Crystal	Space group	Functional	Volume [Å3/atom]
Ca2RuCu3Ga4 intermetallic	P-4m2, No. 115	r2SCAN	17.4